Calculations on NiAs2O6 (space group P-31m) with r2SCAN+U yield an average nickel spin moment with its induced spin polarisation included of 2 μB.
Calculations on SmCo3B2 (space group P6/mmm) with r²SCAN (remark: With all its spins parallel, the crystal lies 20 meV per spin above this order in r2SCAN, which is far less than in the model. So its spins don't follow the model, and none of these values can be relied on) yield an average cobalt spin moment with its induced spin polarisation included of 0.44 μB.
Calculations on TiVO4 (space group C2221) with r2SCAN+U yield an average vanadium spin moment with its induced spin polarisation included of 1 μB.
With r²SCAN, we obtain for TmRuF7 (space group P21/m) an average ruthenium spin moment with its induced spin polarisation included of 2 μB.
Calculations on K2Mn(SO4)F3 (space group Pbcn) with r2SCAN+U yield an average manganese spin moment with its induced spin polarisation included of 4 μB.
With r²SCAN, we obtain for α-Gd2NCl3 an average gadolinium spin moment with its induced spin polarisation included of 7 μB.
With r2SCAN+U, we obtain for BaV2F6 (space group P-31m) an average vanadium spin moment with its induced spin polarisation included of 3 μB.
Calculations on spinel ZnCr2S4 (space group Fd-3m) with r²SCAN yield an average chromium spin moment with its induced spin polarisation included of 3 μB.
Calculations on BaAuCrTe3 (space group P21/m) with r2SCAN+rVV10 yield an average chromium spin moment with its induced spin polarisation included of 3 μB.
With r²SCAN, we obtain for Ba2NiReO6 (space group Fm-3m) an average nickel spin moment with its induced spin polarisation included of 1.99 μB and an average rhenium spin moment with its induced spin polarisation included of 0.99 μB.
Calculations on Zr2FeP (space group P21/m) with r²SCAN yield an average iron spin moment with its induced spin polarisation included of 1.73 μB.
With r2SCAN+rVV10, we obtain for CsGdCdS3 (space group Cmcm) an average gadolinium spin moment with its induced spin polarisation included of 7 μB.